Calculated properties

## HfTiZr6 (Cmmm), on the lattice of HfTiNb6
PBEsol results
electronic DOS in a window of about ±0.2 eV centered on the Fermi energy: 1.223 states/eV per atom

## Ta3C2 (R-3m)
TM results
electronic DOS in a window of about ±0.2 eV centered on the Fermi energy: 0.284 states/eV per atom

## ZrTaAlC (P-6m2)
revTPSS results
electronic DOS in a window of about ±0.2 eV centered on the Fermi energy: 0.384 states/eV per atom
total-energy difference E − E_P63mc: 9.35 meV atom⁻¹

## Hf3VN4 (P-6m2), on the lattice of Hf3NbN4
LDA (VWN) results
electronic DOS in a window of about ±0.2 eV centered on the Fermi energy: 0.537 states/eV per atom

## In3SbSe2 (I4/mmm), +2.4% uniaxial strain along [110]
r²SCAN results
electronic DOS in a window of about ±0.2 eV centered on the Fermi energy: 0.294 states/eV per atom
elastic strain energy: 3.143 meV atom⁻¹
applied uniaxial stress (σ > 0 for tension): 1.612 GPa

## IrAgCu2 (P4/mmm), at 5 GPa
MVS results
electronic DOS in a window of about ±0.2 eV centered on the Fermi energy: 0.806 states/eV per atom
Fermi velocity averaged over the Fermi surface: 3.768 10⁵ m/s

## Cu2NiCo (P4/mmm)
r²SCAN-L results
electronic DOS in a window of about ±0.2 eV centered on the Fermi energy: 1.151 states/eV per atom
Fermi velocity averaged over the Fermi surface: 2.299 10⁵ m/s
degree of spin polarisation around EF: -71.49 %
maximum local spin moment: 1.807 μ_B

## HgSn4SeTe4 (I4mm)
r²SCAN results
electronic DOS in a window of about ±0.2 eV centered on the Fermi energy: 0.269 states/eV per atom

## SnZr2Se3Te3 (Cm)
PBEsol results
electronic DOS in a window of about ±0.2 eV centered on the Fermi energy: 0.293 states/eV per atom

## Rb2ZnF6 (Fm-3m)
r²SCAN+SOC results
remark: doubtful: a missing or small moment may come from starting with too little spin, or none
electronic DOS in a window of about ±0.2 eV centered on the Fermi energy: 1.049 states/eV per atom

## TiCr5 (C2/m)
r²SCAN-L results
electronic DOS in a window of about ±0.2 eV centered on the Fermi energy: 0.670 states/eV per atom

## AlGa3N2Sb2 (P3m1)
PBEsol results
electronic DOS in a window of about ±0.2 eV centered on the Fermi energy: 0.356 states/eV per atom

## Ti2Al (P-62m)
LDA results
electronic DOS in a window of about ±0.2 eV centered on the Fermi energy: 0.753 states/eV per atom

## La2AsTe (R-3m)
r²SCAN results
electronic DOS in a window of about ±0.2 eV centered on the Fermi energy: 0.441 states/eV per atom
Fermi velocity averaged over the Fermi surface: 5.387 10⁵ m/s
direction-averaged Drude plasma frequency: 3.528 eV
unscreened plasma energy in the basal plane: 3.728 eV
Drude plasma energy ħω_p along the c axis: 3.090 eV
⟨ρλ⟩ (orientational average): 23.37 10⁻¹⁶ Ω m²

## 1T-TiS2 (P-3m1), +1% uniaxial strain along [11-20]
GFN1-xTB (tight binding) results
remark: doubtful: it relaxed to a cell whose proportions differ from the given one's by over 8%
electronic DOS in a window of about ±0.2 eV centered on the Fermi energy: 1.705 states/eV per atom
Fermi velocity averaged over the Fermi surface: 0.490 10⁵ m/s
elastic strain energy: 0.673 meV atom⁻¹
applied uniaxial stress (σ > 0 for tension): 0.941 GPa

## V2NbMoC3 (R3m)
SG4 results
electronic DOS in a window of about ±0.2 eV centered on the Fermi energy: 0.563 states/eV per atom